Calculated properties

compound & space group & case & functional & remark & result & experimental value \\
\hline
Ba1 Li1 Te3 Y1 & P2$_{1}$/m & - & PBEsol & - & ΔE$_{f}$ -1.46 eV/atom & - \\
Al3N2As & Cmc21 & +2.25% biaxial strain in the (001) plane & HSE06 & - & longest N bond length in the first coordination shell 1.994 Å; (001) out-of-plane strain -1.367 % & - \\
PbHg2SeTe2 & Cm & - & r2SCAN & - & theoretical density 7.185 g/cc; mean NN distance 2.796 Å; a-axis lattice constant 14.79 Å; b 4.567 Å; cell length c 6.828 Å; β angle of the conventional unit cell 109.2 degrees & - \\
Co4 P1 Si3 Y2 & P4mm & - & mBEEF & - & net spin moment 0.12 μ_B/atom & - \\
Co8 Fe1 Ga4 Mn3 & Pm$\bar{3}$m & - & SevenNet-0 (machine-learned potential) & - & compression modulus 179 GPa & - \\
Ga6 Mn5 & Immm & - & r2SCAN & doubtful & ΔE$_{f}$ -0.17 eV/atom & - \\
C1 O2 & P4$_{2}$/mnm & under 0.5 GPa & MGGAC & - & computed electronic band gap 7.84 eV & - \\
Hg7 Mg1 S4 Se4 & P3m1 & - & r2SCAN & - & V/N 27.5 A^3/atom & - \\
La2Te3 & Fddd & - & PBEsol & - & m$_{e}$* 0.40 m_e & - \\
Al1 Rh1 Ru1 Ti1 & F$\bar{4}$3m & - & LDA & - & V/N 13.4 A^3/atom & - \\
Cl2 Cr2 O1 Te1 & Pmmn & under 1 GPa & rVV10 & - & V/N 19.9 A^3/atom & - \\
AgScTe2 & I-42d & - & SCAN & doubtful: it includes the strain energy of another functional's geometry & ΔE$_{f}$ -0.73 eV/atom & - \\
As2 Ba3 Bi1 Na3 & P$\bar{6}$2m & - & PBEsol & - & harmonic average of the effective mass of holes over crystal directions 0.214 m_e; modulus of rigidity (Hill average) 21.60 GPa; Hill-averaged Young's modulus 52.54 GPa; second-order elastic constant C$_{11}$ 53.14 GPa; second-order elastic constant C$_{12}$ 15.31 GPa & - \\
MgSnO3 & P4mm & - & PBEsol & doubtful & harmonic average of the effective mass of holes over crystal directions 2.430 m_e & - \\
Ba2 Ir1 O4 & I4/mmm & - & HISS+SOC & - & V/N 15.1 A^3/atom & - \\
Ge3 Mg2 & C2/m & - & TM & - & computed electronic band gap 0.00 eV & - \\
Fe2PtPd3Ir2 & Pmmm & on the lattice of Fe2PtPd3Ni2 & MS-B86bl & - & net spin moment 1.02 μ_B/atom & - \\
Xe & Fm-3m & at 8 GPa & LDA & - & harmonic average of the effective mass of holes over crystal directions 0.644 m_e & - \\
Ge2 O12 Y5 & C2/m & - & BEEF-vdW & - & computed electronic band gap 0.00 eV & - \\
Pd5 Sn1 & Pmmn & - & PBEsol & - & computed electronic band gap 0.00 eV & - \\
C$_{6}$H$_{9}$N$_{3}$S$_{2}$ & P2$_{1}$ & biaxial ε$_{∥}$ = -1.2%, (001) plane & HSE12 & - & m$_{e}$* 2.32 m_e & - \\
Ir2 Mn1 V1 & P4/mmm & - & PBEsol & doubtful & aggregate compressional wave velocity V$_{P}$ 5.773 km/s; isotropic aggregate V$_{S}$ 3.323 km/s; Debye characteristic temperature from elastic data 466.8 K & - \\
In3Ga2P2Sb3 & C2 & - & r2SCAN & - & a-axis lattice constant 13.65 Å; b 6.132 Å; cell length c 9.607 Å; theoretical density 5.296 g/cc; mean NN distance 2.516 Å; β angle of the conventional unit cell 134.7 degrees & - \\
Ge1 Ni3 Si1 Ti1 & P$\bar{6}$m2 & - & r2SCAN & - & electronic density of states near the Fermi level (within about 0.2 eV) 0.663 states/eV per atom & - \\
Ge1 Ta2 & I4/mcm & - & HSEsol & - & V/N 16.4 A^3/atom & - \\
Ca2 O4 Sn1 & Pbam & biaxial ε$_{∥}$ = +3%, (001) plane & HSE06 & - & computed min. direct gap 4.406 eV; E$_{strain}$ 18.22 meV/atom; average in-plane normal stress (+ tensile, − compressive) 7.364 GPa & unstrained Ca2 O4 Sn1 (Pbam): band gap 5.05 eV \\
Ni1 Ta7 & Pm$\bar{3}$ & - & PBEsol & - & V/N 17.1 A^3/atom & - \\
Ga1 Ge2 Li1 Ru4 & P4/mmm & - & PET-OMat-S (machine-learned potential) & - & V/N 13.5 A^3/atom & - \\
FeCo2Ni9 & P4/mmm & at 4 GPa & HSEsol & - & electronic density of states near the Fermi level (within about 0.4 eV) 0.288 states/eV per atom; spin polarization near the Fermi level -24.48 %; highest spin moment of any atom 3.432 Bohr magnetons & - \\
P2 Zn1 & R3m & biaxial ε$_{∥}$ = -0.5%, (11$\bar{2}$0) plane & PBEsol & - & electronic density of states near the Fermi level (within about 0.2 eV) 0.307 states/eV per atom; avg. Fermi velocity v$_{F}$ 9.849 10⁵ m/s; E$_{strain}$ 0.430 meV/atom; average in-plane normal stress (+ tensile, − compressive) -0.820 GPa & - \\
ScTaO4 & I41/a & at 20 GPa & PBEsol & - & computed electronic band gap 3.77 eV & - \\
Sn1 V2 & I4/mmm & biaxial ε$_{∥}$ = +4.5%, (001) plane & PET-MAD-S 1.6 (machine-learned potential) & - & V/N 16.5 A^3/atom & - \\